DFT results

When CO₂ on Si-terminated tetragonal WSi₂(112) with 12.9 preadsorbed O atoms per nm² (periodic surface cell of 1.24 square nanometres) is calculated with RPBE//rev-vdW-DF2 (remark: the same calculation in rev-vdW-DF2 missed its lab check on clean surfaces; the surface itself rearranges; the layer rearranges into a higher form than its reference, and a lower one may exist; may include a further rebuilding of the surface), the adsorbate binding energy (negative = attractive) is 0.12 eV and the change in adsorbate binding energy from the clean surface (positive = weakened, negative = strengthened) is 0.36 eV.